Relaxed structures from a DFT study of an ordered monolayer of the thiol C11H25NS (R-SH → RS* + ½ H2, R = 11-aminoundecyl) on bare TiN(100)

They can include metastable forms, forms that only their symmetry keeps from distorting, and reference structures, such as a clean host or a free molecule. Many lattices were held, and may come from another functional. Learned potentials proposed many of the starting structures, and made any amorphous part.

A slab (22 C, 48 H, 22 N, 2 S and 20 Ti atoms), relaxed in rev-vdW-DF2 with the first 20 atoms held:
114
Lattice="0 10.77 0 -4.1423 -0.8285 0 0 0 42" pbc="T T F"
Ti -2.071 -0.414 1
N 0 0 1
N -2.485 1.657 1
Ti -0.414 2.071 1
Ti -2.9 3.728 1
N -0.828 4.142 1
N -3.314 5.799 1
Ti -1.243 6.213 1
Ti -3.728 7.87 1
N -1.657 8.285 1
N -2.071 -0.414 3.112
Ti 0 0 3.112
Ti -2.485 1.657 3.112
N -0.414 2.071 3.112
N -2.9 3.728 3.112
Ti -0.828 4.142 3.112
Ti -3.314 5.799 3.112
N -1.243 6.214 3.112
N -3.728 7.87 3.112
Ti -1.657 8.285 3.112
Ti -2.09 -0.411 5.225
Ti -0.403 2.068 5.218
Ti -2.899 3.741 5.243
N -0.824 4.144 5.248
Ti -1.241 6.216 5.221
Ti -3.734 7.851 5.249
N -1.665 8.285 5.248
N -2.477 1.662 5.259
N -3.312 5.799 5.254
N -0.014 10.763 5.274
N -0.364 2.118 7.262
Ti -0.819 4.15 7.257
N -1.233 6.221 7.304
Ti -1.672 8.271 7.256
N -2.12 10.304 7.286
Ti -0.043 0.019 7.358
Ti -2.464 1.635 7.367
N -2.888 3.711 7.371
N -3.75 7.873 7.382
Ti -3.308 5.79 7.471
S -1.453 0.842 9.557
H -0.028 2.786 9.706
H -1.595 7.572 9.747
S -3.082 5.661 9.839
H -3.287 8.064 10.148
C -0.85 2.384 10.332
H -1.679 3.114 10.302
C -2.497 7.32 10.354
H -3.456 3.305 11.743
H -3.591 0.767 11.779
C -0.355 2.23 11.767
C -2.108 7.326 11.83
H -0.882 9.118 11.764
H -1.264 6.627 11.974
H -2.572 9.416 12.168
H -0.981 4.225 12.295
C -1.733 8.715 12.347
H -1.121 1.711 12.371
C -0.064 3.609 12.366
H -2.955 6.929 12.42
H -2.799 4.705 13.744
C -3.733 2.754 13.817
C -1.383 8.704 13.836
H -0.184 10.508 13.827
H -2.79 2.176 13.895
H -0.533 8.015 14.01
H -1.889 0.002 14.215
H -0.329 5.55 14.315
H -0.331 3.043 14.439
C -3.52 4.158 14.383
H -2.235 8.284 14.407
C -1.037 10.085 14.393
C -3.03 4.17 15.829
H -2.14 6.143 15.763
H -3.669 0.291 15.876
H -2.069 3.622 15.897
C -0.702 10.073 15.885
H -3.986 8.566 16.063
H -1.236 1.365 16.253
H -3.814 6.12 16.337
C -0.377 0.689 16.44
C -2.85 5.577 16.398
H -1.554 9.642 16.448
H -3.745 3.609 16.462
C -2.357 5.582 17.844
H -1.462 7.552 17.804
C -0.049 0.695 17.933
H -3.039 1.695 17.902
H -1.395 5.036 17.905
H -3.324 9.974 18.122
H -0.612 2.753 18.263
C -2.178 6.983 18.429
H -3.139 7.529 18.365
H -0.897 0.26 18.497
C -3.888 1.265 18.469
H -3.07 5.015 18.473
H -0.752 8.916 19.841
H -2.444 3.146 19.919
C -1.691 6.97 19.878
C -3.57 1.301 19.964
H -0.737 6.416 19.95
H -2.689 0.669 20.184
H -0.041 4.178 20.219
H -2.445 8.927 20.385
H -0.275 1.702 20.536
C -3.303 2.716 20.466
H -2.425 6.429 20.508
C -1.488 8.365 20.455
N -0.959 8.29 21.826
N -2.971 2.717 21.898
H -2.85 3.679 22.227
H -0.82 9.231 22.204
H -3.757 2.328 22.428
H -1.65 7.834 22.429

A slab (22 C, 48 H, 22 N, 2 S and 20 Ti atoms), relaxed in rev-vdW-DF2 with the first 20 atoms held:
114
Lattice="5.7992 3.3138 0 -3.3138 5.7992 0 0 0 42" pbc="T T F"
N 0 0 1
Ti -0.414 2.071 1
N 1.657 2.485 1
Ti 3.728 2.9 1
N -0.828 4.142 1
Ti 1.243 4.556 1
N 3.314 4.971 1
Ti -1.243 6.213 1
N 0.828 6.628 1
Ti 2.9 7.042 1
Ti 0 0 3.112
N -0.414 2.071 3.112
Ti 1.657 2.485 3.112
N 3.728 2.9 3.112
Ti -0.828 4.142 3.112
N 1.243 4.557 3.112
Ti 3.314 4.971 3.112
N -1.243 6.213 3.112
Ti 0.828 6.628 3.112
N 2.9 7.042 3.112
Ti -0.429 2.047 5.228
N -0.83 4.142 5.238
Ti 1.266 4.541 5.219
Ti -1.228 6.241 5.22
Ti 2.874 7.06 5.23
N 0.003 0.008 5.277
N 1.653 2.481 5.269
Ti 3.731 2.902 5.267
N 3.309 4.977 5.276
N 0.834 6.626 5.27
Ti -0.83 4.136 7.217
N -0.479 2.108 7.293
N 1.216 4.491 7.259
N -1.182 6.182 7.265
N 2.931 7.106 7.308
Ti -0.001 0.053 7.388
Ti 1.672 2.438 7.387
Ti 3.261 4.978 7.378
Ti 0.868 6.636 7.394
N 3.729 2.901 7.47
S 1.749 5.61 9.542
S 1.046 1.177 9.55
H -0.523 2.996 9.833
H 3.108 7.496 10.25
C -0.096 2.23 10.511
H 4.168 2.598 10.641
C 2.363 6.842 10.739
H 4.861 4.925 10.865
H 1.52 3.431 11.28
C 1.263 7.686 11.385
H 2.892 6.265 11.516
C 0.627 2.91 11.672
H -0.624 4.671 11.668
H 0.417 7.039 11.682
H -3.109 5.719 12.298
H 0.991 2.141 12.379
C -0.273 3.911 12.395
H 3.737 4.298 12.646
C 1.815 8.429 12.606
H -1.179 3.393 12.763
H 1.294 5.161 13.219
C 4.124 3.523 13.337
H 2.209 7.681 13.324
H 3.243 2.924 13.636
C 0.399 4.613 13.572
H -0.887 6.352 13.581
H -0.151 1.432 14.269
H 0.771 3.856 14.292
C -0.546 5.574 14.293
C 4.739 4.192 14.57
H -1.459 5.027 14.598
H 3.47 5.946 14.629
H 0.995 6.778 15.219
H 5.088 3.404 15.268
C 3.799 5.141 15.316
H 2.147 2.217 15.546
C 0.075 6.24 15.517
H 2.879 4.6 15.607
C 2.449 1.407 16.238
H 0.403 5.456 16.23
H -0.417 2.957 16.271
H 1.515 0.88 16.512
C -1.361 2.454 16.559
H 3.27 7.588 16.577
H 4.039 2.497 17.212
H 4.727 4.963 17.264
C 3.531 6.769 17.277
C 3.086 2.007 17.489
H 2.573 6.278 17.535
H 2.018 3.891 17.602
C 2.216 3.011 18.244
H 0.049 6.983 18.178
H -0.676 4.517 18.295
H 1.224 2.563 18.449
C -1.652 4.055 18.543
H -2.752 5.913 18.484
C -2.556 5.096 19.207
H -1.434 3.242 19.264
H 3.903 3.81 19.33
H 2.26 7.962 19.437
C 2.882 3.447 19.547
H 2.119 5.457 19.719
H 3.013 2.568 20.208
H 0.53 1.775 20.311
C 2.154 4.529 20.333
H -0.92 6.001 20.293
H 1.1 4.233 20.504
C -1.972 5.695 20.484
N 0.505 1.002 20.984
H -1.94 4.918 21.268
H 3.833 4.704 21.518
N 2.813 4.704 21.631
H 0.908 1.381 21.846
H 2.537 5.576 22.086

A slab (22 C, 48 H, 22 N, 2 S and 20 Ti atoms), relaxed in rev-vdW-DF2 with the first 20 atoms held:
114
Lattice="0 10.77 0 -4.1423 -0.8285 0 0 0 42" pbc="T T F"
Ti -2.071 -0.414 1
N 0 0 1
N -2.485 1.657 1
Ti -0.414 2.071 1
Ti -2.9 3.728 1
N -0.828 4.142 1
N -3.314 5.799 1
Ti -1.243 6.213 1
Ti -3.728 7.87 1
N -1.657 8.285 1
N -2.071 -0.414 3.112
Ti 0 0 3.112
Ti -2.485 1.657 3.112
N -0.414 2.071 3.112
N -2.9 3.728 3.112
Ti -0.828 4.142 3.112
Ti -3.314 5.799 3.112
N -1.243 6.214 3.112
N -3.728 7.87 3.112
Ti -1.657 8.285 3.112
N -4.127 -0.824 5.243
Ti -2.053 -0.409 5.246
Ti -0.404 2.086 5.214
Ti -2.926 3.728 5.243
Ti -1.267 6.198 5.243
Ti -3.712 7.865 5.209
N -2.475 1.663 5.264
N -0.851 4.137 5.274
N -3.337 5.795 5.274
N -1.643 8.285 5.257
Ti -4.106 9.946 7.244
N -0.346 2.044 7.262
N -2.988 3.755 7.312
N -1.307 6.158 7.311
N -3.671 7.926 7.252
Ti -2.46 1.668 7.37
Ti -0.872 4.104 7.38
Ti -3.374 5.812 7.367
Ti -1.636 8.282 7.354
N -2.036 10.361 7.412
S -1.482 2.684 9.54
S -0.559 7.468 9.533
H -3.416 8.685 9.671
H -3.468 3.986 9.999
C -3.936 8.044 10.411
H -1.54 10.148 10.549
C -2.715 3.481 10.628
H -1.565 5.265 10.998
H -3.145 7.631 11.059
H -3.241 2.674 11.168
C -0.794 9.688 11.224
H -3.762 -0.095 11.39
C -2.067 4.474 11.586
H -3.883 5.588 11.948
H -1.353 9.009 11.894
C -0.113 0.003 12.061
H -1.277 3.967 12.169
H -1.858 1.238 12.378
C -3.074 5.123 12.539
H -3.454 9.484 12.669
H -1.898 6.912 12.827
C -1.081 0.737 12.985
H -3.563 4.345 13.157
H -4.024 1.685 13.279
C -2.434 6.171 13.45
H -1.615 -0.005 13.61
H -0.062 8.211 13.724
C -0.404 1.759 13.897
H -1.657 5.691 14.074
H -2.165 2.96 14.255
C -3.433 6.895 14.351
H -3.756 0.428 14.487
H -2.257 8.687 14.647
C -1.373 2.462 14.845
H -3.975 6.153 14.968
H -0.186 4.242 15.15
C -2.789 7.937 15.264
H -1.895 1.702 15.46
H -0.419 9.971 15.563
C -0.709 3.485 15.765
H -2.012 7.45 15.882
H -2.48 4.677 16.107
C -3.785 8.651 16.178
H -4.062 2.16 16.359
H -2.625 -0.321 16.48
C -1.687 4.189 16.705
H -0.175 8.727 16.791
H -0.53 5.99 16.986
C -3.137 9.686 17.097
H -2.207 3.435 17.326
H -0.791 0.896 17.433
C -1.027 5.224 17.614
H -2.341 9.201 17.693
C -4.125 -0.387 18.034
H -2.832 6.36 17.979
H -0.224 4.747 18.204
H -2.988 1.441 18.252
C -2.011 5.905 18.566
H -0.476 10.456 18.677
H -0.859 7.717 18.751
C -3.48 0.694 18.901
H -1.154 2.658 19.201
H -2.482 5.151 19.223
C -1.359 6.984 19.424
H -2.676 0.246 19.517
C -0.325 2.253 19.804
H -3.037 8.127 19.792
H -0.559 6.546 20.042
N -2.335 7.61 20.331
H -0.783 1.519 20.506
N -3.825 2.56 20.484
H -1.867 8.29 20.936
H -0.377 3.948 20.985
H -3.145 2.233 21.174

A slab (11 C, 24 H, 13 N, 1 S and 12 Ti atoms), relaxed in rev-vdW-DF2 with the first 12 atoms held:
61
Lattice="-3.3138 5.7992 0 -4.1423 -0.8285 0 0 0 42" pbc="T T F"
Ti -2.071 -0.414 1
N 0 0 1
Ti -4.557 1.243 1
N -2.485 1.657 1
N -4.971 3.314 1
Ti -2.9 3.728 1
N -2.071 -0.414 3.112
Ti 0 0 3.112
N -4.557 1.243 3.112
Ti -2.485 1.657 3.112
Ti -4.971 3.314 3.112
N -2.9 3.728 3.112
Ti -2.084 -0.404 5.22
Ti -4.542 1.23 5.227
N -2.476 1.662 5.273
N -4.971 3.312 5.254
Ti -2.9 3.731 5.258
N -3.322 5.794 5.263
N -4.515 1.289 7.289
Ti -4.973 3.316 7.257
N -5.431 5.34 7.276
Ti -0.022 0.016 7.37
Ti -2.452 1.643 7.374
N -2.899 3.728 7.429
S -1.073 0.891 9.558
H -5.697 4.674 9.73
H -3.345 4.011 10.368
C -5.103 5.27 10.45
C -4.052 4.396 11.128
H -2.512 -0.133 11.183
H -5.244 2.588 11.18
H -3.453 5.013 11.823
H -2.917 1.972 11.871
C -4.676 3.223 11.886
C -3.644 2.36 12.61
H -5.411 3.608 12.618
H -4.822 0.551 12.673
H -3.061 2.991 13.307
C -4.266 1.195 13.381
H -2.485 -0.035 13.455
H -5.022 1.589 14.088
C -3.249 0.356 14.153
H -3.577 5.156 14.214
H -2.699 1.008 14.858
C -7.185 4.99 14.923
H -5.384 3.799 15.031
H -0.507 0.408 15.607
H -3.159 3.154 15.724
C -6.171 4.166 15.717
H -5.652 4.821 16.443
C -2.644 3.806 16.455
H -4.966 1.817 16.555
H -3.433 4.165 17.143
H -2.77 1.16 17.175
C -5.766 2.155 17.242
C -2.231 1.768 17.935
H -0.55 0.57 18.013
H -5.272 2.787 18.001
N -1.207 1.009 18.665
H -2.993 2.087 18.664
H -1.638 0.256 19.207

A slab (11 C, 24 H, 13 N, 1 S and 12 Ti atoms), relaxed in rev-vdW-DF2 with the first 12 atoms held:
61
Lattice="-3.3138 5.7992 0 -4.1423 -0.8285 0 0 0 42" pbc="T T F"
Ti -2.071 -0.414 1
N 0 0 1
Ti -4.557 1.243 1
N -2.485 1.657 1
N -4.971 3.314 1
Ti -2.9 3.728 1
N -2.071 -0.414 3.112
Ti 0 0 3.112
N -4.557 1.243 3.112
Ti -2.485 1.657 3.112
Ti -4.971 3.314 3.112
N -2.9 3.728 3.112
Ti -2.89 3.746 5.227
Ti -5.394 5.37 5.222
N -0.01 0.003 5.263
Ti -4.556 1.24 5.259
N -2.486 1.659 5.253
N -4.961 3.312 5.273
N -2.132 -0.39 7.278
Ti -2.488 1.653 7.257
N -2.843 3.702 7.29
N -4.556 1.244 7.43
Ti -4.945 3.34 7.371
Ti -3.329 5.778 7.369
S -3.962 4.569 9.559
H -2.633 0.128 9.728
C -1.854 -0.19 10.448
H -4.852 0.816 10.36
C -1.22 1.023 11.121
H -3.001 2.257 11.149
H -5.682 4.968 11.184
H -0.434 0.686 11.822
C -2.249 1.876 11.866
H -5.224 2.863 11.879
H -2.799 1.242 12.588
C -5.769 2.232 12.605
H -3.393 4.3 12.638
H -5.006 1.86 13.317
C -2.651 3.907 13.359
H -5.608 4.889 13.455
H -3.22 3.26 14.055
C -6.177 4.236 14.144
H -0.49 0.51 14.196
C -3.886 -0.722 14.907
H -5.43 3.836 14.855
H -2.693 1.078 15.003
H -3.629 5.251 15.593
C -3.266 0.432 15.696
H -5.03 1.678 15.725
H -2.525 0.032 16.414
C -4.288 1.286 16.446
H -3.073 3.072 16.516
H -4.861 0.649 17.147
C -3.662 2.449 17.216
H -5.433 3.676 17.17
C -4.689 3.33 17.921
H -2.946 2.067 17.966
H -3.615 5.093 17.982
N -4.036 4.432 18.642
H -5.255 2.738 18.659
H -4.722 4.955 19.191

A slab (11 C, 24 H, 13 N, 1 S and 12 Ti atoms), relaxed in rev-vdW-DF2 with the first 12 atoms held:
61
Lattice="-3.3138 5.7992 0 -4.1423 -0.8285 0 0 0 42" pbc="T T F"
Ti -2.071 -0.414 1
N 0 0 1
Ti -4.557 1.243 1
N -2.485 1.657 1
N -4.971 3.314 1
Ti -2.9 3.728 1
N -2.071 -0.414 3.112
Ti 0 0 3.112
N -4.557 1.243 3.112
Ti -2.485 1.657 3.112
Ti -4.971 3.314 3.112
N -2.9 3.728 3.112
Ti -2.063 -0.395 5.227
Ti -4.564 1.225 5.221
N -2.495 1.658 5.263
N -4.971 3.315 5.254
Ti -2.899 3.724 5.257
N -7.445 4.968 5.273
N -4.616 1.266 7.277
Ti -4.972 3.309 7.258
N -5.328 5.357 7.287
Ti -4.115 -0.804 7.372
Ti -2.5 1.633 7.37
N -2.899 3.727 7.43
S -3.128 0.42 9.555
H -5.106 1.785 9.729
C -4.33 1.461 10.449
H -3.174 3.288 10.368
C -3.688 2.667 11.127
H -4.846 0.818 11.182
H -5.466 3.905 11.166
H -2.905 2.323 11.827
C -4.709 3.525 11.877
H -3.538 5.338 11.873
H -5.255 2.894 12.604
C -4.075 4.708 12.607
H -2.524 0.154 12.659
H -3.304 4.336 13.309
C -1.775 -0.241 13.372
H -4.729 0.738 13.456
H -5.653 4.911 14.071
C -1.149 0.915 14.152
H -2.929 2.14 14.22
H -0.393 0.516 14.855
C -2.166 1.755 14.924
H -5.154 2.757 14.972
H -2.711 1.113 15.641
C -5.69 2.099 15.684
H -3.367 4.092 15.764
H -4.919 1.721 16.382
H -5.624 4.793 16.428
C -2.576 3.751 16.459
H -0.504 0.304 17.248
H -3.074 3.092 17.194
C -6.12 4.138 17.166
H -5.327 3.805 17.864
C -7.151 4.961 17.929
N -3.24 0.386 18.489
H -3.485 5.142 18.699
H -3.956 0.956 18.945
H -2.542 0.151 19.201

A slab (22 C, 48 H, 30 N, 2 S and 28 Ti atoms), relaxed in rev-vdW-DF2 with the first 28 atoms held:
130
Lattice="-5.7992 7.4561 0 -5.7992 -3.3138 0 0 0 42" pbc="T T F"
Ti -6.214 -1.243 1
N -4.142 -0.829 1
Ti -2.071 -0.414 1
N 0 0 1
N -6.628 0.828 1
Ti -4.557 1.243 1
N -2.485 1.657 1
N -9.113 2.485 1
Ti -7.042 2.9 1
N -4.971 3.314 1
Ti -2.9 3.728 1
Ti -9.527 4.556 1
N -7.456 4.971 1
Ti -5.385 5.385 1
N -6.214 -1.243 3.112
Ti -4.142 -0.829 3.112
N -2.071 -0.414 3.112
Ti 0 0 3.112
Ti -6.628 0.828 3.112
N -4.557 1.243 3.112
Ti -2.485 1.657 3.112
Ti -9.113 2.485 3.112
N -7.042 2.9 3.112
Ti -4.971 3.314 3.112
N -2.9 3.728 3.112
N -9.527 4.557 3.112
Ti -7.456 4.971 3.112
N -5.385 5.385 3.112
Ti -6.215 -1.235 5.239
Ti -2.038 -0.404 5.234
Ti -8.676 0.417 5.226
Ti -4.577 1.232 5.217
Ti -7.048 2.88 5.226
N -4.97 3.315 5.247
Ti -9.554 4.554 5.234
N -7.46 4.968 5.243
Ti -5.385 5.4 5.219
N -5.798 -3.309 5.262
N -4.133 -0.827 5.252
N -6.628 0.825 5.257
N -2.49 1.655 5.251
N -9.116 2.486 5.261
Ti -4.149 -0.817 7.248
Ti -4.977 3.293 7.237
Ti -7.454 4.982 7.249
N -4.541 1.242 7.341
Ti -2.474 1.66 7.26
Ti -9.119 2.478 7.283
N -7.043 2.919 7.337
N -2.93 3.712 7.328
N -5.385 5.354 7.307
N -6.214 -1.23 7.382
N -2.075 -0.408 7.373
N -9.509 4.572 7.36
Ti -6.64 0.839 7.462
Ti -11.577 4.146 7.452
H -6.767 5.128 9.38
S -6.865 1.327 9.789
S -11.287 3.81 9.837
H -2.466 1.714 9.854
H -1.985 -1.052 10.134
C -6.799 5.908 10.185
H -6.064 -0.838 10.564
C -6.914 -0.183 10.818
C -2.409 2.317 10.793
H -3.293 2.982 10.794
H -8.034 3.639 10.797
H -3.81 -0.147 11.27
H -5.713 4.545 11.455
C -6.644 5.141 11.492
C -7.851 4.231 11.714
H -6.752 0.179 11.847
H -8.759 4.844 11.864
H -1.542 0.726 11.965
C -2.438 1.374 12.001
H -9.02 1.745 12.136
C -3.69 0.514 12.153
H -4.588 1.162 12.165
H -6.527 5.852 12.331
H -4.999 -1.876 12.742
H -6.771 2.655 12.72
H -2.325 1.992 12.913
C -7.682 3.265 12.882
C -8.887 2.345 13.057
H -9.805 2.959 13.146
H -2.72 -0.956 13.408
C -3.636 -0.337 13.427
C -4.847 -1.244 13.639
H -4.341 3.216 13.564
H -5.762 -0.624 13.728
H -7.509 3.83 13.819
H -7.867 0.798 14.176
H -6.056 7.081 14.167
H -3.521 0.333 14.301
C -8.774 1.428 14.272
C -4.197 3.846 14.463
H -5.104 4.477 14.533
H -9.611 4.7 14.795
C -4.727 -2.139 14.873
H -5.5 1.468 14.973
C -5.936 -3.052 15.066
H -1.059 0.875 15.12
H -8.62 2.042 15.182
H -7.116 5.239 15.545
H -3.204 2.313 15.624
C -4.109 2.95 15.698
H -4.595 -1.513 15.776
C -5.338 2.066 15.891
H -6.241 2.695 16.006
H -6.601 -0.342 16.304
H -4.918 6.23 16.264
C -5.85 6.827 16.307
H -2.186 -0.966 16.44
C -7.052 5.893 16.435
H -3.959 3.582 16.597
H -4.322 0.481 16.979
C -5.221 1.119 17.085
C -6.446 0.225 17.239
H -11.568 4.155 17.206
H -7.343 0.867 17.368
H -9.029 4.545 17.599
N -8.133 4.051 17.654
H -6.075 4.44 17.699
C -7.021 5.013 17.679
H -5.077 1.709 18.014
N -6.258 -0.755 18.323
H -7.082 -1.357 18.405
H -8.157 3.497 18.514
H -7.016 5.666 18.581
H -6.159 -0.273 19.221

A slab (22 C, 48 H, 30 N, 2 S and 28 Ti atoms), relaxed in rev-vdW-DF2 with the first 28 atoms held:
130
Lattice="-5.7992 7.4561 0 -5.7992 -3.3138 0 0 0 42" pbc="T T F"
Ti -6.214 -1.243 1
N -4.142 -0.829 1
Ti -2.071 -0.414 1
N 0 0 1
N -6.628 0.828 1
Ti -4.557 1.243 1
N -2.485 1.657 1
N -9.113 2.485 1
Ti -7.042 2.9 1
N -4.971 3.314 1
Ti -2.9 3.728 1
Ti -9.527 4.556 1
N -7.456 4.971 1
Ti -5.385 5.385 1
N -6.214 -1.243 3.112
Ti -4.142 -0.829 3.112
N -2.071 -0.414 3.112
Ti 0 0 3.112
Ti -6.628 0.828 3.112
N -4.557 1.243 3.112
Ti -2.485 1.657 3.112
Ti -9.113 2.485 3.112
N -7.042 2.9 3.112
Ti -4.971 3.314 3.112
N -2.9 3.728 3.112
N -9.527 4.557 3.112
Ti -7.456 4.971 3.112
N -5.385 5.385 3.112
N -5.801 -3.31 5.242
Ti -6.207 -1.233 5.24
Ti -2.088 -0.411 5.212
Ti -4.546 1.253 5.23
Ti -7.046 2.895 5.241
Ti -2.91 3.716 5.228
Ti -9.526 4.557 5.237
N -7.456 4.969 5.24
Ti -5.376 5.382 5.215
N -4.145 -0.824 5.272
N -6.628 0.83 5.257
N -2.482 1.654 5.269
N -9.113 2.482 5.268
N -4.975 3.317 5.265
Ti -5.788 -3.295 7.236
Ti -7.468 4.948 7.244
N -2.025 -0.446 7.251
N -8.655 0.371 7.294
Ti -6.621 0.83 7.259
N -4.6 1.289 7.309
N -5.441 5.427 7.257
N -6.205 -1.241 7.413
Ti -4.124 -0.808 7.378
Ti -2.497 1.622 7.374
Ti -9.129 2.465 7.363
N -7.048 2.895 7.408
Ti -4.958 3.343 7.363
N -9.53 4.552 7.422
S -3.058 0.222 9.547
S -4.063 4.503 9.53
H -7.327 4.772 9.624
H -6.191 0.429 10.042
H -5.552 6.381 9.975
C -5.39 5.384 10.428
H -4.366 2.04 10.462
C -6.715 4.633 10.546
H -6.541 3.544 10.621
C -4.209 0.987 10.748
C -5.544 0.271 10.933
H -9.492 4.698 10.922
H -5.392 -0.823 11
H -4.987 5.568 11.437
H -8.274 0.311 11.548
H -3.662 0.998 11.709
C -7.537 5.131 11.734
H -7.646 6.228 11.657
C -8.921 4.497 11.85
H -8.818 3.396 11.918
H -6.384 1.879 12.117
C -6.264 0.779 12.185
H -5.893 -2.887 12.373
C -7.629 0.143 12.43
H -7.513 -0.955 12.526
H -6.963 4.936 12.661
H -4.002 -1.332 12.969
H -4.554 3.685 13.025
H -5.612 0.607 13.064
C -9.69 5.026 13.062
C -11.065 4.394 13.27
H -5.152 6.608 13.35
H -8.374 1.804 13.596
C -8.314 0.7 13.679
H -2.2 0.391 13.791
C -3.92 3.457 13.906
H -3.877 2.353 13.964
H -9.077 4.867 13.971
C -5.993 -2.55 14.514
H -6.078 -1.448 14.468
H -6.622 3.725 14.5
H -7.688 0.5 14.571
C -1.587 0.157 14.684
H -7.307 6.509 14.709
H -4.319 0.395 15.127
H -4.613 5.113 15.113
C -4.587 4.006 15.169
H -5.388 -2.774 15.414
C -6.006 3.48 15.388
H -5.998 2.376 15.455
C -2.323 0.638 15.937
H -2.345 1.745 15.945
H -8.709 4.001 15.881
H -3.725 -1.013 16.013
C -3.748 0.094 16.025
H -3.953 3.761 16.046
C -6.681 4.058 16.633
H -6.621 5.164 16.602
H -1.746 0.336 16.835
H -8.223 2.541 16.758
C -8.148 3.646 16.765
H -5.922 -0.942 17.171
N -5.907 0.083 17.197
C -4.516 0.558 17.258
H -4.533 1.663 17.288
H -6.121 3.74 17.536
H -10.483 2.999 17.78
H -6.432 0.37 18.027
N -10.275 3.985 17.968
C -8.818 4.197 18.018
H -8.639 5.287 18.08
H -3.971 0.223 18.17
H -8.337 3.743 18.912
H -10.706 4.21 18.867

A slab (22 C, 48 H, 30 N, 2 S and 28 Ti atoms), relaxed in rev-vdW-DF2 with the first 28 atoms held:
130
Lattice="-5.7992 7.4561 0 -5.7992 -3.3138 0 0 0 42" pbc="T T F"
Ti -6.214 -1.243 1
N -4.142 -0.829 1
Ti -2.071 -0.414 1
N 0 0 1
N -6.628 0.828 1
Ti -4.557 1.243 1
N -2.485 1.657 1
N -9.113 2.485 1
Ti -7.042 2.9 1
N -4.971 3.314 1
Ti -2.9 3.728 1
Ti -9.527 4.556 1
N -7.456 4.971 1
Ti -5.385 5.385 1
N -6.214 -1.243 3.112
Ti -4.142 -0.829 3.112
N -2.071 -0.414 3.112
Ti 0 0 3.112
Ti -6.628 0.828 3.112
N -4.557 1.243 3.112
Ti -2.485 1.657 3.112
Ti -9.113 2.485 3.112
N -7.042 2.9 3.112
Ti -4.971 3.314 3.112
N -2.9 3.728 3.112
N -9.527 4.557 3.112
Ti -7.456 4.971 3.112
N -5.385 5.385 3.112
Ti -6.234 -1.269 5.221
Ti -2.037 -0.406 5.239
N -6.627 0.828 5.238
Ti -4.54 1.246 5.206
N -9.105 2.491 5.246
Ti -7.019 2.918 5.233
Ti -2.918 3.722 5.211
Ti -9.559 4.552 5.235
Ti -5.383 5.392 5.234
N -4.143 -0.831 5.25
N -2.489 1.655 5.271
N -4.967 3.315 5.27
N -7.463 4.974 5.259
N -5.798 7.453 5.267
Ti -4.152 -0.846 7.239
Ti -6.636 0.839 7.22
Ti -9.116 2.504 7.246
N -6.227 -1.221 7.345
N -8.656 0.472 7.257
N -4.595 1.194 7.267
Ti -7.432 4.964 7.265
N -2.096 -0.421 7.377
Ti -2.524 1.649 7.375
N -7.028 2.903 7.407
Ti -4.927 3.301 7.365
N -9.526 4.56 7.398
N -5.366 5.363 7.352
Ti -0.027 0.019 7.495
S -3.727 2.356 9.536
H -7.311 -0.018 9.676
H -8.66 2.113 9.751
S -0.372 -0.05 9.863
H -9.61 4.658 10.077
C -8.214 0.053 10.317
H -5.024 -0.604 10.395
C -8.477 1.51 10.671
C -10.49 4.731 10.739
H -6.353 1.92 10.78
H -7.391 4.182 10.998
C -4.867 -1.295 11.248
H -7.946 -0.502 11.232
H -9.393 1.608 11.279
H -2.772 -0.766 11.433
C -7.251 2.052 11.415
H -10.314 4.054 11.592
H -5.79 -1.242 11.856
C -7.32 3.506 11.873
H -4.153 1.28 11.982
C -3.67 -0.824 12.077
H -5.19 3.764 12.1
H -7.083 1.409 12.303
H -6.285 6.027 12.424
H -8.24 3.67 12.466
C -6.102 3.893 12.713
C -3.889 0.531 12.751
H -1.785 1.001 12.846
H -3.445 -1.583 12.852
C -6.164 5.316 13.264
H -4.76 0.473 13.436
H -2.989 3.138 13.359
C -2.66 1.003 13.526
H -9.828 2.3 13.484
H -5.999 3.176 13.553
H -5.162 -2.924 13.884
H -7.076 5.425 13.883
C -4.944 5.697 14.103
C -2.811 2.389 14.155
H -2.414 0.264 14.315
H -6.481 -0.625 14.358
H -7.52 1.624 14.667
C -10.827 3.789 14.696
H -3.719 2.417 14.789
H -8.691 4.059 14.921
H -4.816 4.974 14.93
C -7.391 -0.511 14.979
H -3.974 -1.152 15.304
H -5.935 7.179 15.327
C -7.455 0.918 15.518
C -9.606 4.155 15.539
H -7.254 -1.216 15.824
H -5.319 1.029 15.828
H -6.176 3.384 15.88
C -3.876 -1.89 16.124
H -8.386 1.064 16.098
C -6.245 1.278 16.382
H -9.51 3.414 16.354
H -7.532 5.781 16.373
H -4.789 -1.79 16.742
H -2.641 0.511 16.758
C -6.201 2.751 16.786
C -8.451 5.923 16.971
H -4.075 2.746 17.164
H -6.237 0.637 17.285
H -7.133 3.018 17.321
N -2.617 -0.171 17.522
C -4.999 3.1 17.658
N -4.881 4.556 17.825
H -8.378 5.216 17.819
H -3.456 0.003 18.082
H -5.751 4.954 18.192
H -4.142 4.79 18.493
H -5.076 2.544 18.618
